First-principles data

- HfZrTiMnAl3 in P3m1, #156: SevenNet-l3i5 (machine-learned potential) θD^el 352.1 K
- TiSnS2Se2 in Imm2, #44: DFT (PBEsol) θD^el 238.5 K
- TaNbVN3 in Amm2, #38: DFT (PBEsol) θD^el 743.7 K
- LiSc2In in Cmcm, #63: DFT (PBEsol) θD^el 333.8 K
- Cd2SrWO6 in C2/m, #12: Hartree-Fock θD^el 365.0 K
- Cd2SnO4 in C2/m, #12: PET-OMAD-S (machine-learned potential) θD^el 288.0 K
- Ba4SbI5 in C2/m: DFT (PBEsol) θD^el 102.0 K
- Ge3PO4F3 in P1, #1: DFT (PBEsol) θD^el 192.8 K
- Ca2SnSb2 in Immm: DFT (PBEsol) θD^el 240.8 K
- TiMoNbIr in F-43m, #216: DFT (PBEsol) θD^el 402.2 K
- CsNa2BiBr6 in R3, #146: DFT (PBEsol) θD^el 108.4 K
- Rb2AsBr5 in I4mm, #107: DFT (PBEsol) θD^el 130.4 K
- Rb2ZnSe2 in Ibam, #72: MACE-MPA-0+D3(BJ) (machine-learned potential) θD^el 138.5 K
- Hf2TiV3In2C2 in Fmmm, #69: SevenNet-0 (machine-learned potential) θD^el 348.2 K
- Ba2Zn2Sb2O in P63/mmc, #194: DFT (PBEsol) θD^el 259.2 K
- PdAg2Ga in Fmmm, #69: PET-OMat-S (machine-learned potential) θD^el 193.6 K
- WPt4 in I4/m, #87: DFT (PBEsol) θD^el 327.9 K
- In2BP3 in Imm2: MACE-MPA-0+D3(BJ) (machine-learned potential) θD^el 291.7 K
- Al6P2As3Sb in P-4m2: DFT (PBEsol) θD^el 391.9 K
- Li2CaThTe4 in P2/m, #10: CAM-B3LYP θD^el 170.5 K
- Sc6YGaO12 in R-3: SevenNet-l3i5+D3(BJ) (machine-learned potential) θD^el 586.3 K
- TiTaMo2 in F-43m, #216: DFT (PBEsol) θD^el 333.1 K
- Cs2SrH4 in I4/mmm, #139: WC θD^el 204.3 K
- Sc5Ru in C2/m, #12: DFT (PBEsol) θD^el 349.8 K